Calculated properties

indium tin fluoride (InSnF5) (C2/c, no. 15) was studied in HSEsol, where its cell volume per atom equals 17.0 A^3/atom.

Within DFT (r2SCAN), Sc3Zr4CuSi5AsS5 (Cmcm, no. 63) is found to have a cell volume per atom of 17.5 A^3/atom.

Within DFT (r2SCAN), full-Heusler Co2VSi is found to have a cell volume per atom of 11.2 A^3/atom.

Within DFT (r2SCAN), SrCu2Al3 (P6/mmm) is found to have a cell volume per atom of 17.9 A^3/atom.

Ti9GeAs8 (P-6m2, no. 187) was studied in r2SCAN+rVV10, where its cell volume per atom equals 17.5 A^3/atom.

Be2B2O5 (P21) was studied in hybrid DFT (HSE06), where its cell volume per atom equals 7.1 A^3/atom.

GdIn17GeSe8S9 (R3m, no. 160) was studied in r2SCAN+rVV10, where its cell volume per atom equals 31.2 A^3/atom.

GaAl3Sb4 (P-43m) was studied in r2SCAN+rVV10, where its cell volume per atom equals 29.0 A^3/atom.

VMnAu2 intermetallic (P4mm, no. 99) was studied in DFT (r2SCAN), where its cell volume per atom equals 16.2 A^3/atom.

LiZr2Ta2C3O2 (R-3m, no. 166) was studied in DFT (r2SCAN), where its cell volume per atom equals 11.3 A^3/atom.

Within DFT (r2SCAN), hafnium aluminum carbide (Hf12Al4C9) (C2/m, no. 12) is found to have a cell volume per atom of 14.2 A^3/atom.

Lu2OCl4 (Pnna, no. 52) was studied in DFT (r2SCAN), where its cell volume per atom equals 26.7 A^3/atom.